Q: What does PBE give for IrCoAl2 [P21]?
A: The heat of formation is -0.62 eV atom⁻¹.

Q: What does PBEsol give for Ti3Mo3Si4 (titanium molybdenum silicide) [Amm2]?
A: The heat of formation is -0.65 eV atom⁻¹.

Q: What does r²SCAN+rVV10 give for Ta3PbS6 (tantalum lead sulfide) [P6_3/mcm] (remark: doubtful: it includes the strain energy of another functional's geometry)?
A: The heat of formation is -1.23 eV atom⁻¹.

Q: What does LDA give for PbSb2S2Te2 [R-3m]?
A: The heat of formation is -0.37 eV atom⁻¹.